DFT results

vdW-DF-C09 gives a 2D sheet of HfZrSeTe3 (No. 8) (1-layer) a density of states within about 0.2 eV of the Fermi level of 0.205 states/eV per atom.